With r2SCAN meta-GGA, we obtain for T2-MgAl2C2 (P-3m1) an electron-phonon coupling λ with 0.05 holes per atom in r2SCAN of 0.21, a logarithmic mean energy of the phonons that couple with 0.05 holes per atom in r2SCAN of 38.3 meV, a superconducting temperature by anisotropic theory with 0.05 holes per atom in r2SCAN of 0.0 K and a superconducting temperature with 0.05 holes per atom in r2SCAN of 0.0 K.
Calculations on chalcopyrite CuGaS2 (I-42d) with r2SCAN meta-GGA yield an electronic permittivity of 7.41, a lowest optical vibration at Γ of 84 cm⁻¹, a highest vibration at Γ, with the longitudinal shift of 390 cm⁻¹ and a mean frequency of the polar vibrations of 298 cm⁻¹. As measured, CuGaS2 (I-42d) has an electronic permittivity of 6.15 (298 K).
Calculations on GaOF (Pmn21) with HSE06 hybrid DFT yield a calculated band gap of 4.1 eV.
Calculations on Zr2TiN2 (Immm) with r2SCAN meta-GGA yield a density of 6.41 g/cm³, an energy above competing phases of 102 meV/atom, a cohesive energy of 6.67 eV/atom and a states at Fermi level of 0.50 per eV per atom.
Calculations on Sr3Ni2O5 (Immm) with HSE06 hybrid DFT yield a lattice thermal conductivity along a at 300 K by the Boltzmann equation in HSE06 of 6.29 W/(m K), a lattice thermal conductivity along b at 300 K by the Boltzmann equation in HSE06 of 9.89 W/(m K), a lattice thermal conductivity along c at 300 K by the Boltzmann equation in HSE06 of 5.85 W/(m K), a free path beyond which half of the heat is carried at 300 K by the Boltzmann equation in HSE06 of 21.7 nm, a mean lattice thermal conductivity with one isotope of each element at 300 K by the Boltzmann equation in HSE06 of 7.40 W/(m K) and a share of the heat-carrying phonons' scattering that is by four-phonon collisions at 300 K by the Boltzmann equation in HSE06 of 7.2 %.
With r2SCAN meta-GGA, we obtain for a (10-14)-oriented surface of Li2Ti4O9 (P-3c1) (remark: may be polar) a surface energy of 1.2 J/m².
With DD-RSH-CAM with spin-orbit coupling, we obtain for InAl2N3 (Cmc21) a calculated excess of the least direct gap over the band gap by DD-RSH-CAM of 0.00 eV.
With r2SCAN meta-GGA, we obtain for Mn4RuGe (Cmmm) an energy of formation of -0.1 eV per atom.
With r2SCAN meta-GGA, we obtain for hexagonal HfB2 a bulk modulus of 257 GPa. In the lab, it shows a bulk modulus of 222 GPa.
Calculations on ZrTe5 (Cmcm) with rev-vdW-DF2 yield a volume of 34 Å³ per atom.
Calculations on Ti2C (Fd-3m) with r2SCAN meta-GGA yield a net moment of 0.0 μB per atom.
Calculations on Ho2CdTe4 (Fd-3m) with r2SCAN meta-GGA yield a density of 6.42 g/cm³ and an energy above competing phases of 16 meV/atom.
Calculations on orthorhombic Ru2Ge3 (temperature: 300) with DFT (PBEsol) yield a lattice thermal conductivity along c at 300 K by the Boltzmann equation in PBEsol of 2.81 W/(m K).
Calculations on Ba3In2Te2S4 (Imm2) (temperature: 900, bands: hse06, carriers: holes, doping: 19) with AMSET without the carriers' screening of phonons (r2SCAN's bands fitted to HSE06's, with spin-orbit coupling) yield a Seebeck coefficient with 10¹⁹ holes per cm³ at 900 K by AMSET of 429 μV/K, a peak power factor with holes at 900 K by AMSET of 1.7 μW/(cm K²), a peak power factor with holes at 900 K by AMSET along the best axis of 3.8 μW/(cm K²), a ratio of the best axis's peak power factor with holes at 900 K by AMSET to the worst axis's at that doping of 67.6 and a peak figure of merit with holes at 900 K for an assumed lattice of 0.14.
With the Boltzmann equation for a metal (r2SCAN, scaled by Ziman's formula, with PBEsol's spin-orbit correction), we obtain for TaMo8 (I4/mmm) a phonon-limited resistivity at 77 K by Ziman's formula in r2SCAN, with any correction for spin-orbit coupling of 0.71 μΩ cm.
With HSE06 hybrid DFT, we obtain for β′-MoO3 (temperature: 300) a lattice thermal conductivity along c at 300 K by the Boltzmann equation in HSE06 of 3.71 W/(m K).
With r2SCAN meta-GGA, we obtain for Y2Se2S (Immm) a shear modulus of 28 GPa and a Young's modulus of 70 GPa.
With r2SCAN meta-GGA, we obtain for Sc4Co7Ge6 (Im-3m) a density of 7.18 g/cm³, an energy above competing phases of -27 meV/atom and a states at Fermi level of 0.30 per eV per atom.
Calculations on GeSe2 (Fdd2) with r2SCAN+rVV10 yield a shear modulus of 13 GPa and a Young's modulus of 32 GPa. As measured, GeSe2 (amorphous) has a shear modulus of 10 GPa and a Young's modulus of 27.5 GPa.
Calculations on Ti2VW (Fm-3m) with r2SCAN meta-GGA yield a density of 8.62 g/cm³, an energy above competing phases of 71 meV/atom, a cohesive energy of 5.47 eV/atom and a states at Fermi level of 1.16 per eV per atom.
Calculations on Sc5SbSe5 (Cm) with r2SCAN meta-GGA yield a density of 4.91 g/cm³, an energy above competing phases of 27 meV/atom, a cohesive energy of 4.98 eV/atom and a states at Fermi level of 0.42 per eV per atom.
Calculations on CuMg2InSe4 (I-42m) with r2SCANh yield an energy of formation of -1.0 eV per atom.
With r2SCAN meta-GGA, we obtain for ZrPdSi (Pnma) a spin polarisation of the current, negative for the minority spin of 0.00 %, a lowest plasma frequency of any direction of 0.95 eV, a highest plasma frequency of any direction of 1.24 eV, a resistivity times mean free path of 150.5 10⁻¹⁶ Ω m², a resistivity times mean free path, along the best axis of 114.7 10⁻¹⁶ Ω m² and a resistivity times mean free path, along the worst axis of 188.7 10⁻¹⁶ Ω m².
Calculations on MgHg2Te3 (Cc) (temperature: 300) with Boltzmann equation in the hybrid HSE06 yield a mean lattice thermal conductivity at 300 K by the Boltzmann equation in HSE06 of 0.96 W/(m K) and a mean width of the phonons, as a share of their frequency, at 300 K by the Boltzmann equation in HSE06 of 4.96 %.